First-principles data

Calculations on the post-reactive complex for MoOF4 + Si(NH2)3 → MoF4 + Si(O)(NH2)3 (gas phase) (doublet; second reactant: a molecular model of a K centre, which is a threefold Si with an unpaired electron; surface modeled: silicon nitride) with r2SCAN-D4//ωB97X-D3(BJ) (remark: not checked against measurements) yield a H_rel (298 K, separated reactants as zero) of -297.2 kJ mol⁻¹. Calculations on the complex between the products ZrClF3 and HF of the gas-phase ZrF4 + HCl protolysis (singlet) with r2SCAN-D4//ωB97X-D3(BJ) (remark: not checked against measurements) yield a H_rel (298 K, separated reactants as zero) of -14.1 kJ mol⁻¹. With r2SCAN-D4//ωB97X-D3(BJ), we obtain for the reactant complex of the gas-phase protolysis Rh(Me-amd)(CO)2 + HI → RhI(CO)2 + HMe-amd (singlet; HMe-amd: N,N'-dimethylacetamidine, Me-amd: N,N'-dimethylacetamidinate) (remark: not checked against measurements) a H_rel (298 K, separated reactants as zero) of -51.5 kJ mol⁻¹. Calculations on the pre-reaction complex of the gas-phase insertion InF3 + SiCl2 → In(SiCl2F)F2 (singlet) with ωB97M-V//ωB97X-D3(BJ) (remark: not checked against measurements) yield a H_rel (298 K, separated reactants as zero) of -162.4 kJ mol⁻¹. With PW6B95-D3(BJ)//ωB97X-D3(BJ), we obtain for the reactant complex of the gas-phase addition WOCl4 + H2O → W(OH)2Cl4 (singlet) (remark: not checked against measurements) a H_rel (298 K, separated reactants as zero) of -57.9 kJ mol⁻¹. Calculations on the pre-reaction complex of the gas-phase insertion TaI5 + SiF2 → Ta(SiF2I)I4 (singlet) with r2SCAN-D4//ωB97X-D3(BJ) (remark: not checked against measurements) yield a H_rel (298 K, separated reactants as zero) of -39.5 kJ mol⁻¹. With PW6B95-D3(BJ)//ωB97X-D3(BJ), we obtain for the reactant complex of the gas-phase abstraction Pt(MeCp)(CH3)3 + CH3 → Pt(MeCp)(CH2)(CH3)2 + CH4 (doublet) (remark: not checked against measurements) a H_rel (298 K, separated reactants as zero) of -4.6 kJ mol⁻¹. Calculations on the product complex for the gas-phase ligand-exchange reaction SiH2Cl2 + Al(C2H5)3 → SiHCl2CH2CH3 + AlH(C2H5)2 (singlet) with PW6B95-D3(BJ)//ωB97X-D3(BJ) (remark: not checked against measurements) yield a H_rel (298 K, separated reactants as zero) of -66.7 kJ mol⁻¹.